First-principles data

## W3Mo3Al2 (Pmm2)
r²SCAN results
lattice constant a: 4.924 Å
lattice constant b: 4.992 Å
lattice constant c: 4.962 Å